Al4MoNi5 (P4/mmm, tetragonal), +1% isotropic strain within the (001) plane; MVS; density of states within about 0.2 eV of the Fermi energy: 0.617 states/eV per atom
RhV (Pmma, orthorhombic), cell parameters taken from NbRh; AM05; density of states within about 0.2 eV of the Fermi energy: 1.406 states/eV per atom; ⟨v_F⟩: 2.918 10⁵ m/s; spin polarisation of the electronic states near the Fermi level: -2.36 %; max. atomic spin moment m_s: 0.724 Bohr magnetons
Co3IrTaTi (R3m, rhombohedral); r2SCAN; density of states within about 0.2 eV of the Fermi energy: 0.913 states/eV per atom; spin polarisation of the electronic states near the Fermi level: -23.28 %; max. atomic spin moment m_s: 1.611 Bohr magnetons
AlGaO2Sc6 (Fmmm, orthorhombic); vdW-DF-C09; density of states within about 0.2 eV of the Fermi energy: 0.567 states/eV per atom
Sr2CaGa2As4 (C2/m); vdW-DF; density of states within about 0.2 eV of the Fermi energy: 0.063 states/eV per atom
In6PtRh2 (P-3m1, trigonal); r2SCAN; density of states within about 0.2 eV of the Fermi energy: 0.482 states/eV per atom
AlCr6P (Pm-3, cubic); HSEsol; density of states within about 0.2 eV of the Fermi energy: 0.456 states/eV per atom; Hill shear modulus: 171.1 GPa; VRH Young's modulus: 428.2 GPa; elastic stiffness constant C11: 560.2 GPa; elastic stiffness constant C12: 150.6 GPa; elastic stiffness constant C44: 151.7 GPa
La2W (I4/mmm, tetragonal); rMS-RPBEl; density of states within about 0.2 eV of the Fermi energy: 1.207 states/eV per atom; ⟨v_F⟩: 3.499 10⁵ m/s
RuNiPtTi (F-43m); LDA; density of states within about 0.2 eV of the Fermi energy: 1.560 states/eV per atom; ⟨v_F⟩: 1.718 10⁵ m/s; spin polarisation of the electronic states near the Fermi level: -0.46 %; max. atomic spin moment m_s: 0.330 Bohr magnetons
As4GaIn3 (I4/mmm, tetragonal), P = 0.5 GPa; HSE06; density of states within about 0.2 eV of the Fermi energy: 0.508 states/eV per atom
Al4CuTi5 (P4/mmm, tetragonal); BEEF-vdW; density of states within about 0.2 eV of the Fermi energy: 0.895 states/eV per atom
rock salt chromium monocarbide; r2SCAN; density of states within about 0.2 eV of the Fermi energy: 0.469 states/eV per atom; ⟨v_F⟩: 2.620 10⁵ m/s; spin polarisation of the electronic states near the Fermi level: 74.72 %; max. atomic spin moment m_s: 2.196 Bohr magnetons
C4Nb2TaW (R3m, rhombohedral); HSE12s; density of states within about 0.2 eV of the Fermi energy: 0.290 states/eV per atom
MoCr4Al (F-43m), +1.5% uniaxial strain along [110]; HSE06; density of states within about 0.2 eV of the Fermi energy: 0.396 states/eV per atom; E_strain: 2.669 meV/atom; uniaxial stress (tension positive): 4.333 GPa
CuLaPb (P6_3mc, hexagonal); WC; density of states within about 0.2 eV of the Fermi energy: 0.224 states/eV per atom
Cu6GeSc2 (C2/m, monoclinic), P = 9 GPa; r2SCAN; density of states within about 0.2 eV of the Fermi energy: 0.468 states/eV per atom